First-principles data

| compound | system | theory | remark | result |
|---|---|---|---|---|
| clean silicon (001) 2×1 surface under an equibiaxial in-plane strain of +1.5% | reaction Si2H6(g) → Si2H5* + H* (dissociative adsorption) at the two atoms of one dimer (bare Si and bare Si), A = 2.44 nm² per surface cell | transition-state theory on HSE06-D3(BJ)//r²SCAN+rVV10 | r2SCAN+rVV10 missed its lab check on barriers | log10 r (r in s⁻¹ per free site), from the gas phase at 1 Torr and 600 °C 4.4; log10 r (r in s⁻¹ per free site), from the gas phase at 1 Torr and 800 °C 3.9; log10 r (r in s⁻¹ per free site), from the gas phase at 1 Torr and 1000 °C 3.5; common logarithm of the rate constant in s⁻¹ for the adsorbed reactant to cross the barrier at 400 °C 10.3; common logarithm of the rate constant in s⁻¹ for the adsorbed reactant to cross the barrier at 600 °C 10.6; common logarithm of the rate constant in s⁻¹ for the adsorbed reactant to cross the barrier at 800 °C 10.8 |
| otherwise H-terminated Ge(001)-(2×1) | reaction Si2H6(g) → Si2H5* + H* (dissociative adsorption) at the two atoms of one dimer (bare Ge and bare Ge), A = 2.56 nm² per surface cell | transition-state theory on RPBE//r²SCAN+rVV10 | r2SCAN+rVV10 missed its lab check on barriers | log10 r (r in s⁻¹ per free site), from the gas phase at 1 Torr and 300 °C -4.6; log10 r (r in s⁻¹ per free site), from the gas phase at 1 Torr and 400 °C -3.7; log10 r (r in s⁻¹ per free site), from the gas phase at 1 Torr and 500 °C -2.9 |
| Si0.5Ge0.5(100)-(2×1), with one H on each dimer atom | etch step (*Ge)2(*GeH)SiH + HF(g) → (*Ge)(*GeH)SiHF + *GeH (HF breaking the Si-Ge back bond), at the Si that starts bonded to H at 1.49, Ge at 2.38, Ge at 2.39 and Ge at 2.45 Å, whose 2.39 Å bond breaks, 1.22 nm² cell | transition-state theory on r²SCAN+rVV10 | this method missed its lab check on barriers; one random arrangement of the alloy | log₁₀ of the barrier-crossing rate (s⁻¹ per free site) from the gas phase at 25 °C and 1 Torr -18.4; log₁₀ of the barrier-crossing rate (s⁻¹ per free site) from the gas phase at 250 °C and 1 Torr -9.1; log₁₀ of the barrier-crossing rate (s⁻¹ per free site) from the gas phase at 600 °C and 1 Torr -4.1; log10 of the rate constant in s⁻¹ for passage from the adsorbed state through the TS at 25 °C -13.3; log10 of the rate constant in s⁻¹ for passage from the adsorbed state through the TS at 250 °C -2.5 |
| SiO₂(101) (α-cristobalite, 4.9 single silanols/nm²) | reaction O-GaMe2* + H → O-GaMe(CH2)* + H2 (hydrogen abstraction by a radical; following O-H* + GaMe3 → O-GaMe2* + CH4; the grafted Ga is bonded to one O and one OH of the surface), in-plane supercell area of 1.63 nm² | transition-state theory on RPBE//r²SCAN+rVV10 | not checked against measurements | log10 of the barrier-crossing rate in s⁻¹ per vacant site from the gas phase at 100 °C and 1 Torr 2.5; log10 of the barrier-crossing rate in s⁻¹ per vacant site from the gas phase at 200 °C and 1 Torr 3.0; log10 of the barrier-crossing rate in s⁻¹ per vacant site from the gas phase at 300 °C and 1 Torr 3.4; log10 of the barrier-crossing rate in s⁻¹ per vacant site from the gas phase at 400 °C and 1 Torr 3.7 |
| NH₂/NH-terminated a-Si₃N₄ (4.3 NH₂ nm⁻², 4.3 NH nm⁻²) | etch step (*N)3Si(NH2) + HF(g) → (*N)3SiF + NH3(g) (HF replacing NH2), initial d(Si-N) = 1.72, 1.75, 1.77, 1.77 Å at the reacting Si, 1.72 Å bond broken, cell area 1.16 nm² | transition-state theory on r²SCAN+rVV10 | this method missed its lab check on barriers; its edge-sharing tetrahedra may be unusually reactive; one patch of a glass that a learned potential made; one site of one small amorphous model; the surface is metastable, as it has a lower form | log₁₀ of the barrier-crossing rate (s⁻¹ per free site) from the gas phase at 250 °C and 1 Torr 0.9; log₁₀ of the barrier-crossing rate (s⁻¹ per free site) from the gas phase at 600 °C and 1 Torr 1.3; log10 of the rate constant in s⁻¹ for passage from the adsorbed state through the TS at 25 °C -6.1; log10 of the rate constant in s⁻¹ for passage from the adsorbed state through the TS at 250 °C 1.8; log10 of the rate constant in s⁻¹ for passage from the adsorbed state through the TS at 600 °C 5.9 |
| monolayer MoS2, with one top S in 16 missing | etch step CCl4(g) → CCl3 (near the surface, with no covalent bond to it) + Cl (on 3 Mo) (CCl4 breaking its C-Cl bond), surface area of 1.40 nm² per cell | transition-state theory on HSE06-D3(BJ)//r²SCAN+rVV10 | not checked against measurements; the path was followed in a higher electronic state | log10 r (r in s⁻¹ per free site) from the gas phase at 1 Torr, 25 °C 2.5; log10 r (r in s⁻¹ per free site) from the gas phase at 1 Torr, 250 °C 2.2; log10 r (r in s⁻¹ per free site) from the gas phase at 1 Torr, 600 °C 2.2; lg(k/s⁻¹) at 25 °C, reactant already adsorbed 4.3; lg(k/s⁻¹) at 250 °C, reactant already adsorbed 7.7; lg(k/s⁻¹) at 600 °C, reactant already adsorbed 9.5 |